Computed values

amorphous InGaZnO4 with a low mass density of 4.75 g cm⁻³, O atom (bonded to 1 In and 3 Zn; 2.75 Å from the defect) at an O vacancy holding two H (charge 0; as two H on metals; the missing O was bonded to 1 Ga and 2 Zn; nearest metals Ga at 1.8 Å, Zn at 2.0 Å, Zn at 2.8 Å, In at 2.9 Å and Ga at 3.7 Å); r²SCAN (remark: not checked against measurements; a learned potential made the glass; with the core hole its sign may differ); initial-state O 1s binding-energy shift (relative to its element's mean in the defect-free film): 0.06 eV; initial-state O 1s binding-energy shift (relative to the same atom without the defect): 0.03 eV